Calculated properties

According to Meep, on r2SCAN, IrPrZr (P4/nmm, no. 129) has a contrast of the mask's dense lines of 92.3 % and a mask's difference in best focus between two pitches of 13.1 nm.

At the Boltzmann equation in r2SCAN level, rock-salt BaTe (Fm-3m) shows a share of the lattice thermal conductivity that is tunnelling between modes at 300 K by the Boltzmann equation in r2SCAN of 0.54 %, a ratio of the best direction's lattice thermal conductivity to the worst's at 300 K by the Boltzmann equation in r2SCAN of 1.00, a lattice thermal conductivity in its worst direction at 300 K by the Boltzmann equation in r2SCAN of 8.30 W/(m K), a mean width of the phonons, as a share of their frequency, at 300 K by the Boltzmann equation in r2SCAN of 0.97 % and a mean lattice thermal conductivity at 300 K by the Boltzmann equation in r2SCAN of 8.30 W/(m K).

At the DFT (r2SCAN) level, NaBa3N (P63/mmc) (remark: the magnetic order is undecided) shows a magnetic moment of 0.1 μB per atom.

According to Boltzmann equation in r2SCAN+rVV10, Cd₄S₃Se (Pmn2₁, no. 31) has a share of the lattice thermal conductivity that is tunnelling between modes at 300 K by the Boltzmann equation in r2SCAN of 2.54 %, a ratio of the best direction's lattice thermal conductivity to the worst's at 300 K by the Boltzmann equation in r2SCAN of 1.06, a lattice thermal conductivity in its worst direction at 300 K by the Boltzmann equation in r2SCAN of 5.62 W/(m K), a mean width of the phonons, as a share of their frequency, at 300 K by the Boltzmann equation in r2SCAN of 1.60 % and a mean lattice thermal conductivity in r2SCAN with dispersion forces at 300 K of 5.8 W/(m K).

At the hybrid DFT (HSE06) level, cubic pyrochlore Ge₂O₇Sc₂ shows a theoretical least direct gap of 5.71 eV.

According to DFT (r2SCAN), the (210) surface of SSbSc₂ (Pnma, no. 62) has a work function of 3.5 eV.

At the r2SCAN+U, for one domain at 0 K level, Al3CrO6 (R3) shows a size of the longitudinal piezoelectric coefficient d along c of 0.3 pC/N.

According to DFT (r2SCAN), spinel Co₂O₄Zn has a volume of 9 Å³ per atom.

At the r2SCAN+rVV10 level, C₂LaNaO₆ (Pmc2₁, no. 26) shows a magnetic moment of 0.0 μB per atom.

At the DFT (r2SCAN) level, InO₆SbZn₂ (R3, no. 146) shows a lowest frequency by r2SCAN among the optical phonons at the zone's centre and the waves that double the cell of 82 cm⁻¹.

According to G₀W₀@r2SCAN, InSe₄Ta₂ (Imm2, no. 44) has a lifetime of electrons at 2 eV by G0W0 of 9.6 fs, an inelastic mean free path of electrons at 2 eV by G0W0 of 3.2 nm, an inelastic mean free path of electrons at 5 eV by G0W0 of 0.8 nm, a lifetime of holes at 2 eV by G0W0 of 6.5 fs and an inelastic mean free path of holes at 2 eV by G0W0 of 1.9 nm.

At the DFT (r2SCAN) level, Cu₂RuY₃ (P3̄m1, no. 164) shows a bulk modulus of 88 GPa.

At the optB88-vdW level, HP₂ (C2/m, no. 12) shows a density of 2.04 g/cm³ and an energy above competing phases of 14 meV/atom. As measured, HP2 (phase not stated) has a density of 1.83 g/cm³ (292 K).

According to PBEsol+DMFT at 600 K with no U on the anions, paramagnetic, at long wavelengths, CaFe₃O₁₂Ti₄ (Im3̄, no. 204) has a long-wave refractive index by DMFT of 2.801.

At the DFT (PBEsol) level, BiTe (P3̄m1, no. 164) shows a density of 8.31 g/cm³, an energy above competing phases of 3 meV/atom and a states at Fermi level of 0.02 per eV per atom. Experiment gives it a density of 8.16 g/cm³ (tsumoite, hexagonal).

At the hybrid DFT (HSE06) level, AgGaHg₂Te₄ (I4̄2m, no. 121) shows a theoretical band gap of 0.6 eV.

At the hybrid DFT (HSE06) level, GaInS₂Se (Cmc2₁, no. 36) shows a theoretical least direct gap of 2.79 eV, a density of 4.24 g/cm³ and an energy above competing phases of 6 meV/atom.

According to r2SCAN, with independent particles, HgLa₃O (Imma, no. 74) has a film's extinction coefficient k at 193 nm of 1.49, a film's refractive index n at 193 nm of 1.13 and a thickness for an optical density of 3 at 193 nm of 75 nm.

At the hybrid DFT (HSE06) level, Bi2GeS4 (R-3m) shows a theoretical least direct gap of 1.14 eV.

According to DFT (r2SCAN), LaMn₄Si₄Y₃ (P4mm, no. 99) has a density of 5.09 g/cm³, an energy above competing phases of 12 meV/atom, a cohesive energy of 4.64 eV/atom and a states at Fermi level of 0.42 per eV per atom.

According to DFT (r2SCAN), InO₄Ru (P2/c, no. 13) has a magnetic moment of 0.0 μB per atom.

According to DFT (r2SCAN), BaO₁₇Si₅Y₄ (P2₁/m, no. 11) has a formation energy of -3.5 eV per atom.

According to r2SCAN with the gap of HSE06, with independent particles, AsGaInP (R3m, no. 160) has a highest principal refractive index at 1550 nm of 3.27.

According to hybrid DFT (HSE06), S₄SiZn₂ (I4̄2m, no. 121) has a magnetic moment of 0.0 μB per atom.